Simulation summary

wurtzite GaN (P63mc), Al on Ga's site next to Cd on Ga's site, charge -1, atom: N with 1 Al at 1.84 Å, 2 Ga at 1.90 to 1.91 Å and 1 Cd at 2.19 Å, 1.8 Å from the defect by PBEsol ΔSCF on r²SCAN geometries (remark: such values missed their lab check) → N 1s core-level shift relative to the perfect crystal -1.10 eV
metal-insulator-metal stack of monoclinic (010) ZrO₂ with (001) TiN electrodes and an additional oxygen dose of 5.5 × 10¹⁴ atoms/cm², N atom (bonded to 5 Ti at 1.97 to 2.37 Å; 3.1 Å from the defect's centre; in the electrode's outer plane) at O on N's site (in the electrode's outer plane) in a stack by PBEsol ΔSCF on r²SCAN geometries (remark: atoms' shifts narrowly missed their lab check; one small model of the interface) → N 1s core-level shift (CLS) referenced to the same atom in the defect-free cell 0.09 eV, N 1s initial-state shift referenced to the same atom without the defect 0.07 eV, core-hole screening contribution to the N 1s shift with respect to the same atom in the absence of the defect 0.02 eV
bare Cu(110), N atom (in NH2; bonded to 2 H, and to 2 Cu of the surface) of the adsorbed product of the step NH3 → NH2* + H* (NH3 dissociates at a bond to H), coverage 0.93 per nm² by r²SCAN ΔSCF on r²SCAN+rVV10 geometries (remark: not checked against measurements; the product may have lower forms) → work-function-corrected N 1s binding energy shift vs. N with 3 bonded H neighbours in NH₃ vapour (Φ of the adsorbate-free surface added) -3.49 eV, nitrogen 1s chemical shift (initial-state part, relative to nitrogen bonded to 3 H in NH₃ vapour, after adding the work function of the surface without adsorbates) 0.73 eV, final-state (FS) term of the N 1s CLS (ref. N bound to 3 H in NH₃ gas, adsorbate-free surface WF added) -4.22 eV
bare CoSi2(111), ending in a Si-Co-Si trilayer, N atom (bonded to 2 C and Zr, and to Si of the surface; one of 3 alike) of intact adsorbed ZrCp(NMe2)3, coverage 0.91 per nm² by r²SCAN ΔSCF on r²SCAN+rVV10 geometries (remark: not checked against measurements; partly dissociated, with a bond stretched by over 18%) → core-level N 1s binding-energy shift (relative to N bonded to 2 C and Zr in gaseous ZrCp(NMe2)3, a mean over 3 such atoms, after adding the adsorbate-free surface's work function) 1.34 eV, initial-state part of the N 1s shift (relative to N bonded to 2 C and Zr in gaseous ZrCp(NMe2)3, a mean over 3 such atoms, after adding the adsorbate-free surface's work function) 3.37 eV, final-state (screening) part of the N 1s shift (relative to N bonded to 2 C and Zr in gaseous ZrCp(NMe2)3, a mean over 3 such atoms, after adding the adsorbate-free surface's work function) -2.03 eV
bare (0001) surface of α-Al₂O₃, N atom (bonded to 2 C and Si, and to Al of the surface; one of 2 alike) of intact adsorbed SiH2(NMe2)2, adsorbate coverage of 0.73 per nm² by r²SCAN ΔSCF on r²SCAN+rVV10 geometries (remark: not checked against measurements; partly dissociated, with a bond stretched by over 18%; a bond of the surface opens) → core-level N 1s binding-energy shift (relative to N bonded to 2 C and Si in gaseous SiH2(NMe2)2) -0.25 eV, initial-state part of the N 1s shift (relative to N bonded to 2 C and Si in gaseous SiH2(NMe2)2) 0.71 eV, final-state (screening) part of the N 1s shift (relative to N bonded to 2 C and Si in gaseous SiH2(NMe2)2) -0.96 eV
bare Mo(110), N atom (in C8H20N2Si; bonded to 2 C and Si) of reacted SiH2(NEt2)2 (split into C8H21N2Si (on Mo) and H (on Mo)), coverage 0.65 per nm² by PBEsol ΔSCF on r²SCAN+rVV10 geometries (remark: not checked against measurements; other products may be lower) → core-level N 1s binding-energy shift (relative to N bonded to 2 C and Si in gaseous SiH2(NEt2)2, after adding the adsorbate-free surface's work function) -0.66 eV
distorted, bare (100) slab of cubic TaN, N atom (bonded to 2 C and Hf, and to Ta of the surface; N-C 1.47 Å, N-Hf 2.29 Å, N-surface Ta 2.30 Å; one of 2 alike) of intact adsorbed Hf(NMe2)4, adsorbate coverage of 0.65 per nm² by PBEsol ΔSCF on r²SCAN+rVV10 geometries (remark: not checked against measurements; the thin slab distorts; the surface is metastable, as it has a lower form; the slab is probably too thin, so it may be 0.4 eV off; the hole is probably overscreened in this small cell) → N 1s CLS (reference: N bonded to 2 C and Hf in gaseous Hf(NMe2)4, adsorbate-free surface WF added) -0.37 eV
NH₂/NH-terminated β-Si₃N₄(0001) with 6.0 NH₂ nm⁻² and 6.0 NH nm⁻², N atom (in Cl3H3N2W; bonded to H, N and W) of the adsorbed product of the step N-WCl4* + N2H4 → N-WCl3(NHNH2)* + HCl (earlier: WCl5 binds at N-H and loses Cl as HCl), adsorbate coverage of 0.67 per nm² by HSE06 ΔSCF on r²SCAN+rVV10 geometries (remark: not checked against measurements; the product may have lower forms) → ΔBE(N 1s) vs. N bonded to 2 H and N in N₂H₄(g) -3.66 eV